* a-SiO₂ with a surface OH coverage of 4.1 per nm², reaction Mo(CO)6 → Mo(CO)5* + CO at a full inhibitor layer of 2,2,6,6-tetramethyl-3,5-heptanedione (enol) (bound by Hthd + OH* → C11H19O2* + H2O; 1.4 per nm²), 1.45 nm² cell: HSE06-D3(BJ)//r2SCAN+rVV10 (remark: not checked against measurements; one patch of a glass that a learned potential made; the reference layer relaxed to a lower form; the slab has a lower form) reaction energy (from the separated reactants to the adsorbed products) 0.77 eV
* step in which adsorbed CH₃CCHC(CH₂)O and adsorbed O react to give adsorbed CH₃CCHC(CH)O and adsorbed OH on Mo(321): optB88-vdW//rev-vdW-DF2 (remark: not checked against measurements) reaction energy (each species adsorbed separately) 0.47 eV
* a-Si₃N₄ slab terminated by NH₂ (4.3 nm⁻²) and NH (4.3 nm⁻²), reaction N-H* + Ru(tmm)(CO)3 → N-Ru(CO)3(tmm·H)* (Ru(tmm)(CO)3 = tricarbonyl(trimethylenemethane)ruthenium) at a full inhibitor layer of acetylacetone (enol) (bound by Hacac + NH2* → C5H7O2* + NH3; 3.4 per nm²), less one molecule per cell,, 1.16 nm² cell: HSE06-D3(BJ)//r2SCAN+rVV10 (remark: not checked against measurements; its edge-sharing tetrahedra may be unusually reactive; one patch of a glass that a learned potential made; other bonds change too; the slab has a lower form) reaction energy (from the separated reactants to the adsorbed products) 1.00 eV
* H-terminated Ge(100)-(2×1) (one H per dimer atom), etch step (*Ge)GeF3 + HF(g) → *GeH + GeF4(g) (HF breaking the last Ge-Ge back bond; once the site has reacted with 2 HF), 1.28 nm² cell: rev-vdW-DF2//r2SCAN+rVV10 (remark: not checked against measurements; may include the relief of strain in an etched pit) reaction energy (from the separated reactants to the separated products) 0.58 eV, reaction energy (from the separated reactants to the adsorbed products, before desorption) 0.56 eV, desorption energy of the gaseous product 0.02 eV
* *CNH → *CN + *H on t-MoSi₂(112) (tetragonal phase, Si-terminated): RPBE//rev-vdW-DF2 (remark: not checked against measurements) reaction energy (each species adsorbed separately) -0.63 eV
* Mo(NH₂)Cl₂(ad) → Mo(NH)Cl₂(ad) + H(ad) on β-Mo₂N(001) (Mo/N-terminated): RPBE//rev-vdW-DF2 (remark: this method puts whole depositions too far uphill) reaction energy (each species adsorbed separately) 0.13 eV
* a-Ta₂O₅ with a surface OH coverage of 4.7 per nm², reaction [C2H3O2]* + MoCl5 → Cl* + [C2H3O2]MoCl4* at a full inhibitor layer of acetic acid (bound by AcOH + OH* → C2H3O2* + H2O; 3.9 per nm²), 1.27 nm² cell: HSE06-D3(BJ)//r2SCAN+rVV10 (remark: not checked against measurements; in the adsorbed product the ligand only bridges to the surface; one patch of a glass that a learned potential made; other bonds change too; the slab has a lower form) reaction energy (from the separated reactants to the adsorbed products) -1.66 eV
* reaction AlCpCl2* → AlCpCl* + Cl* on Al/Ir-terminated IrAl(110): rev-vdW-DF2 (remark: this method puts whole depositions too far uphill) reaction energy (each species adsorbed separately) 0.02 eV
* the reaction cymene* + O* → cyclo[C(CH(CH2)(CH3))CHCHC(CH3)CHCH]* + OH* on Ru(10-15), cymene: p-cymene: r2SCAN+rVV10//rev-vdW-DF2 (remark: not checked against measurements) reaction energy (each species adsorbed separately) 0.01 eV
* bare W(110), reaction HfCp(NMe2)3 → C11H22HfN3* + H* (by C-H scission; HfCp(NMe2)3 = (cyclopentadienyl)tris(dimethylamido)hafnium) at a full inhibitor layer of 3-hexyne (bound by hexyne → C6H9* + ½ H2; 3.4 per nm²), 1.48 nm² cell: r2SCAN+rVV10 (remark: not checked against measurements; a product has no bond to the surface, and might desorb) reaction energy (from the separated reactants to the adsorbed products) 0.31 eV
* SiH₂Br* → SiHBr* + H* on Si-terminated TiSi(210) (b < c < a): RPBE//rev-vdW-DF2 (remark: not checked against measurements) reaction energy (each species adsorbed separately) 0.21 eV
* a-HfO₂ with a surface OH coverage of 6.7 per nm², reaction benzotriazole → C6H4N3* + H* (by N-H scission), 1.19 nm² cell: ωB97M-V//r2SCAN+rVV10 (remark: not checked against measurements; one patch of a glass that a learned potential made) reaction energy (from the separated reactants to the adsorbed products) -1.55 eV
* reaction Ti(N(CH3)2)2(NH2)(Cp)* → Ti(N(CH3)2)2(Cp)* + NH2* on N/Ti-terminated TiN(100): optB88-vdW//rev-vdW-DF2 (remark: this method puts whole depositions too far uphill) reaction energy (each species adsorbed separately) 0.02 eV
* Si(100)-(2×1):F with one F on each dimer atom, etch step (*Si)2(*SiF)Si• + ClF3(g) → (*Si)2(*SiF)SiF + ClF2(g) (the dangling bond taking F from ClF3), 1.18 nm² cell: HSE06-D3(BJ)//r2SCAN+rVV10 (remark: not checked against measurements; a structure isn't fully relaxed; other bonds change too) reaction energy (from the separated reactants to the separated products) -3.55 eV, desorption energy of the gaseous product 2.25 eV
* dimerized (100) face of Si₀.₅Ge₀.₅ (2×1 reconstruction, every dimer atom singly H-terminated), reaction Ge-H* + Hf(NMe2)4 → Ge-Hf(NMe2)3* + HNMe2 (Hf(NMe2)4 = tetrakis(dimethylamido)hafnium), 1.22 nm² cell: HSE06-D3(BJ)//r2SCAN+rVV10 (remark: not checked against measurements; one random arrangement of the alloy) reaction energy (from the separated reactants to the adsorbed products) -1.26 eV, reaction energy (from the separated reactants to the separated products) -0.64 eV, reaction energy (from the separated reactants to the separated products, with the surface annealed) -0.74 eV, desorption energy of the gaseous product 0.62 eV
* the reaction Al(C2H5)I2* → AlI2* + C2H5* on Al-terminated Al3Ti(110): rev-vdW-DF2 (remark: this method puts whole depositions too far uphill) reaction energy (each species adsorbed separately) 0.21 eV
* decomposition of chemisorbed or physisorbed BBB to surface-bound B2 and B on Al/Co-terminated CoAl(110): r2SCAN+rVV10//rev-vdW-DF2 (remark: not checked against measurements; the surface itself rearranges; the slab's lower magnetic state isn't used) reaction energy (each species adsorbed separately) 0.73 eV
* amorphous WO₃ surface bearing 4.1 OH groups per square nanometer, a model of the native oxide on W metal, reaction [C4H12NSi]H* + Hf(NMe2)4 → [C4H12NSi]Hf(NMe2)3* + HNMe2 (Hf(NMe2)4 = tetrakis(dimethylamido)hafnium) at a full inhibitor layer of bis(dimethylamino)dimethylsilane (bound by SiMe2(NMe2)2 + 2 H* → SiC4H13N* + C2H7N; 2.0 per nm²), 1.46 nm² cell: rev-vdW-DF2//r2SCAN+rVV10 (remark: not checked against measurements; one patch of a glass that a learned potential made; other bonds change too; the reference layer relaxed to a lower form) reaction energy (from the separated reactants to the adsorbed products) -1.10 eV, reaction energy (from the separated reactants to the separated products) -0.16 eV
* reaction Ni(iPr-dad)2* → Ni(CH3CH(CH3)NCHCHNC(CH3)CH3)(iPr-dad)* + H* on Ni/Si-terminated NiSi(111), iPr-dad: 1,4-diisopropyl-1,4-diazabutadiene: rev-vdW-DF2 (remark: this method puts whole depositions too far uphill) reaction energy (each species adsorbed separately) -2.53 eV
* surface reaction Rh(CH₃)F₅_ads → RhF₅_ads + CH₃_ads over Rh(111): rev-vdW-DF2 (remark: this method puts whole depositions too far uphill) reaction energy (each species adsorbed separately) -0.60 eV
* a-Al₂O₃ with a surface OH coverage of 7.2 per nm², reaction O-H* + Mo(PhEt)2 → O-Mo(PhEt)(PhEt·H)* (Mo(PhEt)2 = bis(ethylbenzene)molybdenum), 2.22 nm² cell: HSE06-D3(BJ)//r2SCAN+rVV10 (remark: not checked against measurements; one patch of a glass that a learned potential made; other bonds change too; the slab has a lower form) reaction energy (from the separated reactants to the adsorbed products, with the surface annealed) -1.03 eV
* the reaction PtCl2(CO)2* + Si* → PtCl(CO)2* + SiCl* on Si-terminated PtSi(011) (axes b < a < c): optB88-vdW//rev-vdW-DF2 (remark: this method puts whole depositions too far uphill; a pose with a barely broken bond is lower; a bond is so stretched that an adsorbate may be little more than its pieces) reaction energy (each species adsorbed separately) -1.03 eV
* decomposition of chemisorbed or physisorbed C₂H₅ to surface-bound C₂H₄ and H on Al/Sc-terminated Al₃Sc(111): r2SCAN+rVV10//rev-vdW-DF2 (remark: not checked against measurements) reaction energy (each species adsorbed separately) -0.04 eV
* the reaction CuCl* + Zn* → ZnCl* + Cu* on Cu(111): optB88-vdW//rev-vdW-DF2 (remark: this method puts whole depositions too far uphill) reaction energy (each species adsorbed separately) -0.10 eV